Relaxed structures from a DFT study of these cases:
- W in place of one Si atom in the top plane of the Si/Ti-terminated Ti5Si3(0001) surface
- W in place of one Si atom 2.6 Å below the Si/Ti-terminated Ti5Si3(0001) surface
- W in place of one Si atom 5.1 Å below the Si/Ti-terminated Ti5Si3(0001) surface

They can include metastable forms, forms that only their symmetry keeps from distorting, and reference structures, such as a clean host or a free molecule. Many lattices were held, and may come from another functional. Learned potentials proposed many of the starting structures, and made any amorphous part.

A slab (17 Si, 28 Ti and 1 W atoms), relaxed in rev-vdW-DF2 with the first 16 atoms held:
46
Lattice="7.4436 0 0 -3.7218 6.4463 0 0 0 26.3" pbc="T T F"
Si 2.915 0 5.5
Ti 5.585 0 5.5
Ti 0.929 1.609 5.5
Si -1.458 2.524 5.5
Si 2.264 3.922 5.5
Ti -2.793 4.837 5.5
Ti 3.722 2.149 6.776
Ti 0 4.298 6.776
Ti 1.858 0 8.052
Si 4.529 0 8.052
Ti -0.929 1.609 8.052
Si 1.458 2.524 8.052
Si -2.264 3.922 8.052
Ti 2.793 4.837 8.052
Ti 3.722 2.149 9.328
Ti 0 4.298 9.328
Si 2.923 0.001 10.602
Ti 5.599 0.001 10.603
Ti 0.922 1.598 10.603
Si -1.462 2.533 10.604
Si 2.26 3.915 10.602
Ti -2.799 4.848 10.601
Ti 3.72 2.15 11.876
Ti 0 4.299 11.876
Ti 1.845 0.006 13.14
Si -2.265 3.923 13.147
Ti 2.795 4.852 13.14
Si 4.519 0 13.156
Ti -0.925 1.603 13.162
Si 1.462 2.533 13.156
Ti 3.739 2.158 14.442
Ti -0.016 4.287 14.442
Si 2.956 0.014 15.706
Ti 5.62 0.011 15.662
Ti 0.902 1.585 15.662
Si 2.231 3.893 15.707
Ti -2.783 4.82 15.728
Si -1.477 2.558 15.784
Ti 3.776 2.176 17.136
Ti -0.051 4.264 17.135
Ti -0.82 1.421 18.054
Ti 2.833 4.841 18.132
Ti -1.887 6.413 18.132
Si 1.484 2.504 18.23
W -2.287 3.961 18.249
Si 0.811 6.413 18.229

A slab (17 Si, 28 Ti and 1 W atoms), relaxed in rev-vdW-DF2 with the first 16 atoms held:
46
Lattice="7.4436 0 0 -3.7218 6.4463 0 0 0 26.3" pbc="T T F"
Si 2.915 0 5.5
Ti 5.585 0 5.5
Ti 0.929 1.609 5.5
Si -1.458 2.524 5.5
Si 2.264 3.922 5.5
Ti -2.793 4.837 5.5
Ti 3.722 2.149 6.776
Ti 0 4.298 6.776
Ti 1.858 0 8.052
Si 4.529 0 8.052
Ti -0.929 1.609 8.052
Si 1.458 2.524 8.052
Si -2.264 3.922 8.052
Ti 2.793 4.837 8.052
Ti 3.722 2.149 9.328
Ti 0 4.298 9.328
Si 2.915 0 10.597
Ti 5.59 0 10.628
Ti 0.916 1.597 10.585
Si -1.46 2.534 10.609
Si 2.262 3.913 10.609
Ti 4.638 4.849 10.585
Ti 3.732 2.127 11.881
Ti 0.01 4.319 11.881
Ti 1.834 0 13.145
Ti 6.521 1.591 13.133
Si 1.455 2.536 13.139
Si 5.177 3.91 13.139
Ti 2.799 4.855 13.133
Si 4.499 0 13.285
Ti 3.705 2.156 14.445
Ti -0.016 4.289 14.446
Ti 5.809 0 15.701
Ti 0.936 1.566 15.708
Si -1.466 2.554 15.701
Si 2.257 3.891 15.702
Ti -2.786 4.88 15.708
W 3.129 -0.001 15.778
Ti 3.706 2.209 17.171
Ti -0.016 4.236 17.171
Ti 1.871 -0.001 18.129
Ti -0.932 1.625 18.108
Ti 2.789 4.82 18.108
Si 0.81 6.446 18.111
Si 1.434 2.493 18.354
Si 5.156 3.952 18.355

A slab (17 Si, 28 Ti and 1 W atoms), relaxed in rev-vdW-DF2 with the first 16 atoms held:
46
Lattice="7.4436 0 0 -3.7218 6.4463 0 0 0 26.3" pbc="T T F"
Si 2.915 0 5.5
Ti 5.585 0 5.5
Ti 0.929 1.609 5.5
Si -1.458 2.524 5.5
Si 2.264 3.922 5.5
Ti -2.793 4.837 5.5
Ti 3.722 2.149 6.776
Ti 0 4.298 6.776
Ti 1.858 0 8.052
Si 4.529 0 8.052
Ti -0.929 1.609 8.052
Si 1.458 2.524 8.052
Si -2.264 3.922 8.052
Ti 2.793 4.837 8.052
Ti 3.722 2.149 9.328
Ti 0 4.298 9.328
Si 2.919 0.006 10.596
Ti 5.602 0.005 10.579
Ti 0.916 1.597 10.579
Si 2.257 3.921 10.596
Ti -2.807 4.862 10.596
Si -1.476 2.556 10.735
Ti 3.695 2.144 11.881
Ti 0.017 4.319 11.881
Ti -0.839 1.453 13.188
Si 1.468 2.537 13.175
W -2.165 3.749 13.193
Ti 2.84 4.865 13.181
Ti -1.912 6.42 13.181
Si 0.79 6.443 13.176
Ti 3.694 2.146 14.473
Ti 0.016 4.32 14.473
Si -1.484 2.57 15.606
Si 2.945 0.011 15.757
Ti 5.615 0.004 15.755
Ti 0.911 1.586 15.755
Si 2.239 3.901 15.757
Ti -2.821 4.885 15.755
Ti 3.724 2.155 17.196
Ti -0.008 4.298 17.195
Ti 1.877 0.01 18.14
Ti -0.95 1.645 18.057
Ti 2.773 4.825 18.14
Si 4.563 0.01 18.324
Si 1.431 2.5 18.325
Si -2.288 3.961 18.335
